Simulation summary

We ran r2SCAN+rVV10 on a free-standing (100) film of 7 cation layers cut from body-centred tetragonal (P42/mnm) AlN (indexed on a 5.3 × 5.3 × 3.1 Å cell, bare) (remark: not checked against measurements) and found that its surface stress along the 3.10 Å cell edge (tensile positive) is -2.66 N/m, its surface stress in the in-plane direction orthogonal to the 3.10 Å edge of the surface cell (positive values tensile) is -3.05 N/m and its magnitude of the shear component of the surface stress along the 3.10 Å axis is 0.00 N/m.